First-principles data

Calculations on the (0001) Nb2GaC MAX phase surface [P63/mmc, no. 194] with r²SCAN yield an E_surf of 2.40 J m-2.

With r²SCAN, we obtain for the (0001) surface of Hf3Hg2N2 [R-3m] an E_surf of 0.76 J m-2.

Calculations on the (213) surface of LiSr2OsO6 [I4/m] with r²SCAN yield an E_surf of 0.80 J m-2.

Calculations on the (111) ZrGa2Al surface [P4/mmm, no. 123] with r²SCAN yield an E_surf of 0.76 J m-2.

Calculations on the (210) ordered RbKHg0.75Cd0.25Te surface [P4mm, no. 99] with r2SCAN+rVV10 yield an E_surf of 0.35 J m-2.

Calculations on the (112) cristobalite-type GeO2 surface [P41212, no. 92] with r²SCAN yield an E_surf of 1.21 J m-2.

Calculations on the (130) AgTi2O5 surface [Cmcm, no. 63] with r²SCAN yield an E_surf of 0.71 J m-2.

Calculations on the (310) Li4MgGa2SnO8 surface [C2/m, no. 12] with r²SCAN (remark: may be polar) yield an E_surf of 1.61 J m-2.

Calculations on the (001) surface of Ag2CuO4 [I41/a] with r2SCAN+U+rVV10 yield an E_surf of 0.63 J m-2.

Calculations on the (001) NaLaVO4 surface [P4/nmm, no. 129] with r²SCAN yield an E_surf of 0.38 J m-2.

With r²SCAN, we obtain for the (001) Mo4Cr4Tc4Si23 surface [P1, no. 1] (treated as non-magnetic) an E_surf of 2.05 J m-2.

Calculations on the (113) surface of MnAl2Ge [P4/nmm] with r²SCAN yield an E_surf of 0.89 J m-2.